Computed values

Calculations on an H atom (neighbours Ga at 1.60 Å (which has 3 O), In at 2.20 Å (5 O); nearest O at 2.62 and 2.69 Å) at an O vacancy holding two H (charge +2; as one H on metal and a hydroxyl; the missing O was bonded to 1 In and 2 Ga; nearest metals Ga at 1.7 Å, In at 2.2 Å, Ga at 2.5 Å, Zn at 3.0 Å and Ga at 3.5 Å) in low-density non-crystalline InGaZnO$_4$ (mass density 5.53 g/cm³) with LAK on r2SCAN geometries (remark: such values missed their lab check, which had only other elements; a learned potential made the glass) yield a quadrupole coupling C_Q of ²H of 0.072 MHz and a field-gradient asymmetry η of 0.15.